First-principles data

[PET-OMat-S (machine-learned potential)] In2Pb [Fm-3m, No. 225] (remark: without LO-TO splitting): highest Γ-point phonon frequency = 79 1/cm
[PBEsol] Ni2In [Cmcm, No. 63], uniaxial [100] strain of +3%: density of electronic states g(E) within roughly 0.2 eV on either side of the Fermi level = 0.709 states/eV per atom, E_strain = 2.221 meV/atom, axial stress under uniaxial loading (tensile positive) = 2.035 GPa
[mTASK] CdHfF6 [Fm-3m, No. 225]: median ħω of optical transitions = 16.04 eV
[PBEsol+SOC] FeCoSi [P63/mmc]: density of electronic states g(E) within roughly 0.2 eV on either side of the Fermi level = 1.041 states/eV per atom, max. atomic spin moment ms = 1.874 μB, magnitude of the largest atomic orbital magnetic moment = 0.058 μB
[HSE06+BSE] iodine pentafluoride [Cmc21, No. 36], (001) plane strained biaxially by +2%: Eb^exc of the direct-exciton ground state = 2.975 eV, first bright exciton energy EX = 3.627 eV, refractive index n at 589 nm with electron-hole interaction = 1.597
[HSE06] RePt3O6 [Cmmm, No. 65], with the lattice vectors of MnPt3O6: calculated electronic band gap = 0.00 eV
[PBEsol] CrSeO6 [P4/mmm, No. 123]: volume = 11.7 Å3/atom
[r2SCAN] In5Al3As5Sb3 [R3m]: volume = 28.7 Å3/atom
[r2SCAN] CoNiCu3 [Imm2, No. 44]: lattice parameter along the a axis = 2.478 Å, unit-cell edge length b = 3.621 Å, lattice parameter c = 12.49 Å, volumetric mass density = 9.135 g/cm^3, average nearest-neighbor distance = 2.458 Å, smallest first-neighbour distance of copper = 2.466 Å
[PBEsol] FePt2Cd [P4/mmm, No. 123]: net magnetization = 0.88 μB/atom
[PBEsol] Nb4Ir3Rh [Pmmm]: volume = 15.5 Å3/atom
[vdW-DF-cx] MnIr2Sn4 [R-3m], on the lattice of MnIr2Al4: density of electronic states g(E) within roughly 0.2 eV on either side of the Fermi level = 0.261 states/eV per atom